Within r²SCAN, Mo2WN3 (Cmc21) is found to have a formation energy of -0.4 eV/atom.
KSrBr3 (P4/mbm, no. 127) was studied in PBE+D3+SOC (remark: doubtful: it includes the strain energy of another functional's geometry), where its formation energy equals -2.3 eV/atom.
MgSnO2 (P4mm) was studied in DFT-LDA, where its formation energy equals -2.1 eV/atom.
Mg2CdZnO4 (P4/mmm, no. 123) was studied in GGA-PBE, where its formation energy equals -1.9 eV/atom.
AuBiTe2 (P3m1, no. 156) was studied in GGA-PBEsol, where its formation energy equals 0.1 eV/atom.
BaAl2SnO6 (I-42m, no. 121) was studied in revPBE (remark: doubtful: it includes the strain energy of another functional's geometry), where its formation energy equals -2.2 eV/atom.
PbSi4C5 (I-4, no. 82) was studied in DFT-LDA, where its formation energy equals 0.1 eV/atom.
Mg6N2PSb (P4/mmm, no. 123) was studied in GGA-PBEsol, where its formation energy equals -0.7 eV/atom.
Within WC, Pb2TiVO6 (P4/mmm) is found to have a formation energy of -2.3 eV/atom.
Within PBEsol+SOC, KNa4AuSb2 (R-3m, no. 166) (remark: doubtful: it includes the strain energy of another functional's geometry) is found to have a formation energy of -0.4 eV/atom.
GaHfN2F (P-6m2, no. 187) was studied in GGA-PBEsol, where its formation energy equals -1.3 eV/atom.
Rb2LiLuCl6 (R-3m, no. 166) was studied in MACE-MPA-0 (machine-learned potential), where its formation energy equals -2.2 eV/atom.
Within GGA-PBEsol, AlScGa6N8 (C2/m, no. 12) is found to have a formation energy of -0.5 eV/atom.
maldonite (Au2Bi) was studied in TPSS (remark: doubtful: it includes the strain energy of another functional's geometry), where its formation energy equals -0.1 eV/atom.
WTiO4 (Imm2, no. 44) was studied in r2SCAN+D3(BJ)-ATM (remark: doubtful: it includes the strain energy of another functional's geometry), where its formation energy equals -2.4 eV/atom.
Within PBE+U, ZnSbCoO4 (P4_322, no. 95) is found to have a formation energy of -1.6 eV/atom.